Calculated properties

Crystal	Symmetry	System	Method	Remark	Result
gaseous CuCl(N2)	-	name: chloro(dinitrogen)copper	binary-encounter-Bethe (BEB) theory on G0W0 levels//ωB97X-D3(BJ)	not checked against measurements	maximum total electron-impact ionization cross section 9.54 Å²; electron energy at the ionization cross section maximum 100 eV
diffusion of the pair of substitutional Cl and a vacancy on Si sites along the (131) twin boundary in C54 TiSi2	-	with a the shortest axis and c the longest	PBEsol	not checked against measurements	[10-1] migration barrier 1.88 eV; Ea for in-plane migration perpendicular to [10-1] 2.31 eV; excess migration barrier over bulk for the easiest direction 0.69 eV; migration barrier in the easiest direction minus the bulk's, plus the segregation energy -0.70 eV
clean m-HfO2(001)	-	surface Hf atom (bonded to 4 O, and to 2 Cl of the adsorbate; 0.8 Å below the adsorbate-free surface's top heavy atom) beside intact adsorbed HfCl4, adsorbate coverage of 0.95 per nm²	PBEsol ΔSCF on r2SCAN+rVV10 geometries	its lab check passed, but had no case like this; the surface is metastable, as it has a lower form; partly dissociated, with a bond stretched by over 18%; its calibration, in a metal, may not carry over; a bond of the surface opens; less sure for a transition metal in a compound	Hf 4f7/2 binding energy (referenced to the vacuum level of the adsorbate-free surface, calibrated to one measured line) 22.03 eV
β-trisilicon tetranitride	P6_3/m	substitutional tantalum on the silicon site (Ta_Si), charge -1, atom: Ta with 5 N at 1.95 to 2.67 Å, part of the defect	r2SCAN	the ground state's spin is unsure	net Bader charge on Ta in the ground state 1.91 e
Ti5Si3 film grown by thermal ALD from sequential TiI4 and SiH4 exposures, in that order, on Si/Ti-terminated Ti5Si3(0001)	-	doses: 10 Pa for 2 s then 100 Pa for 10 s, with 5 s purges	a mean-field microkinetic model on rev-vdW-DF2 (worse than guessing on published processes)	this model missed its lab check; no growth of Ti5Si3; that may be false, as this functional puts deposition too far uphill	net number of Si atoms deposited per unit area per cycle at 200 °C 0.10 atoms/nm²; net number of Ti atoms deposited per unit area per cycle at 200 °C 0.099 atoms/nm²
ZrO2(-111) (monoclinic, hydroxylated, 4.5 bridging OH/nm²)	-	band of the Zr-O stretch of O bonded to Mo and Zr (mixed with the antisymmetric Zr-O stretch of O bonded to Mo and three Zr; Mo-O stretch of O bonded to Mo and three Zr; one mode per cell) at the reacting site after the step O-H* + MoO2Cl2 → O-MoO2Cl* + HCl, supercell cross-section 1.3 nm²	rev-vdW-DF2	such values missed their lab check in r2SCAN+rVV10; the product may have lower forms; less sure, as it couples to atoms that were held	harmonic frequency ω 480 1/cm
bixbyite yttrium(III) oxide	-	germanium-fluorine pair (Ge_Y–F_O), charge -2, on the Y site with 6 O at 2.25 to 2.33 Å, atom: F with 3 Y at 2.20 to 2.38 Å and 4 O at 2.75 to 2.82 Å, part of the defect	PBEsol ΔSCF on r2SCAN geometries	such values missed their lab check, which had only other elements	F 1s core-level binding energy shift relative to substitutional F on the O site in charge state +1 -1.70 eV
α-gallium(III) nitride	-	hydrogen-manganese pair (H_i–Mn_Ga), charge 0, spin 5/2, about C3v symmetry, nucleus: Ga with 4 N at 1.93 to 1.95 Å, 3.85 Å from the atom with the most spin, mean of 3 alike	PBEsol on HSE06 geometries	the isotropic part lacks core polarization	A_iso(⁶⁹Ga) -0.66 MHz; axial hyperfine coupling constant b of ⁶⁹Ga (with A∥ = a + 2b) 0.28 MHz